## AlB5N6 in No. 38
GFN1-xTB (tight binding) results
remark: doubtful: it relaxed to a cell whose proportions differ from the given one's by over 8%
directionally averaged hole effective mass (harmonic mean): 1.802 m_e

## Ti2RuFe in P4/mmm
GGA-PBEsol results
remark: doubtful
electronic density of states near the Fermi level (within about 0.2 eV): 0.329 states/eV per atom

## Pb2SnGe3 in No. 119, -0.75% biaxial strain parallel to (001)
r2SCAN+D3(BJ) results
electronic density of states near the Fermi level (within about 0.2 eV): 0.122 states/eV per atom

## MoWO6 in No. 74
PET-MAD-S 1.6 (machine-learned potential) results
wavenumber of the lowest-lying optical phonon at the Brillouin zone centre (negative if imaginary): -229.3 cm⁻¹

## hcp Sn in P63/mmc, at 4.5 GPa
GGA-PBE results
wavenumber of the lowest-lying optical phonon at the Brillouin zone centre (negative if imaginary): 33.86 cm⁻¹

## V2AlO4 in No. 227, initial structure: Imma
MACE-MPA-0 (machine-learned potential) results
remark: not the ground state
relative energy vs. the Fd-3m polymorph: 0.00 meV atom⁻¹

## Ge3Si5 in No. 38, +2% biaxial strain parallel to (100)
GGA-PBEsol results
energy relative to the unstrained structure: 9.648 meV atom⁻¹
average in-plane normal stress (+ tensile, − compressive): 3.601 GPa

## Al2B2N3Sb in No. 38, external pressure of 8 GPa
RPBE results
calculated VBM–CBM gap: 0.00 eV

## Co3VN in No. 221
GGA-PBEsol results
electronic density of states near the Fermi level (within about 0.2 eV): 1.146 states/eV per atom
spin polarization around the Fermi energy: 36.33 %
maximum local spin moment: 1.277 μ_B

## alpha-AgF2, ε_[100] = -2%, uniaxial
rev-vdW-DF2 results
electronic density of states near the Fermi level (within about 0.4 eV): 0.576 states/eV per atom
energy relative to the unstrained structure: 0.687 meV atom⁻¹
longitudinal stress in uniaxial tension (+) or compression (−): -0.675 GPa

## AlBN2 in No. 38, external pressure of 2 GPa
PBE+D3(BJ) results
a: 5.940 angstrom
length of lattice vector b: 2.765 angstrom
cell length c: 14.96 angstrom
mass per unit volume: 2.668 g/cm^3
average nearest-neighbor distance ⟨d_NN⟩: 1.556 angstrom
minimum distance from B to its nearest neighbors: 1.378 angstrom

## Ge-III
GGA-PBE results
a: 6.013 angstrom
cell length c: 7.160 angstrom
mass per unit volume: 5.591 g/cm^3
average nearest-neighbor distance ⟨d_NN⟩: 2.518 angstrom
minimum distance from Ge to any other atom: 2.518 angstrom
experimental value: a = 5.93, c = 6.98 Å (st12), density = 5880 kg/m³ (γ, tP12, metastable, decompressed from high pressure)

## HfTi4CN4 in No. 160, -0.75% biaxial strain parallel to (0001)
AM05 results
electronic density of states near the Fermi level (within about 0.2 eV): 0.350 states/eV per atom

## CoGe2 in Cmce
RPBE results
electronic density of states near the Fermi level (within about 0.4 eV): 0.464 states/eV per atom

## Sr2NBr in No. 166
HSE06@PBE results
calculated VBM–CBM gap: 2.82 eV

## Sn2S3Se in No. 156, -3.6% biaxial strain parallel to (0001)
r2SCAN+D3(BJ) results
calculated smallest direct gap: 1.431 eV